gaseous PMe2(SMe), name: (methanethiolato)dimethylphosphine | binary-encounter-Bethe (BEB) theory on G0W0 levels//ωB97X-D3(BJ) (remark: not checked against measurements) | electron-impact ionization rate coefficient (Maxwellian electrons, kT = 2 eV): 7.7e-16 m³/s | electron-impact ionization rate coefficient (Maxwellian electrons, kT = 3 eV): 5.2e-15 m³/s | electron-impact ionization rate coefficient (Maxwellian electrons, kT = 5 eV): 3e-14 m³/s | electron-impact ionization rate coefficient (Maxwellian electrons, kT = 10 eV): 1.4e-13 m³/s
gaseous ZrCp, name: (cyclopentadienyl)zirconium | binary-encounter-Bethe (BEB) theory on G0W0 levels//ωB97X-D3(BJ) (remark: not checked against measurements; a ground state's spin is unsure) | electron-impact ionization rate coefficient (Maxwellian electrons, kT = 2 eV): 4.9e-15 m³/s | electron-impact ionization rate coefficient (Maxwellian electrons, kT = 3 eV): 1.8e-14 m³/s | electron-impact ionization rate coefficient (Maxwellian electrons, kT = 5 eV): 6.4e-14 m³/s | electron-impact ionization rate coefficient (Maxwellian electrons, kT = 10 eV): 2.1e-13 m³/s
gaseous Ge2H6, name: digermane | binary-encounter-Bethe (BEB) theory on G0W0 levels//ωB97X-D3(BJ) (remark: not checked against measurements) | electron-impact ionization rate coefficient (Maxwellian electrons, kT = 2 eV): 2.7e-16 m³/s | electron-impact ionization rate coefficient (Maxwellian electrons, kT = 3 eV): 2.4e-15 m³/s | electron-impact ionization rate coefficient (Maxwellian electrons, kT = 5 eV): 1.6e-14 m³/s | electron-impact ionization rate coefficient (Maxwellian electrons, kT = 10 eV): 8.1e-14 m³/s
gaseous SnF(dmamp), name: (1-dimethylamino-2-methyl-2-propoxo)fluorotin | binary-encounter-Bethe (BEB) theory on G0W0 levels//ωB97X-D3(BJ) (remark: not checked against measurements) | electron-impact ionization rate coefficient (Maxwellian electrons, kT = 2 eV): 6.2e-16 m³/s | electron-impact ionization rate coefficient (Maxwellian electrons, kT = 3 eV): 4.9e-15 m³/s | electron-impact ionization rate coefficient (Maxwellian electrons, kT = 5 eV): 3.2e-14 m³/s | electron-impact ionization rate coefficient (Maxwellian electrons, kT = 10 eV): 1.7e-13 m³/s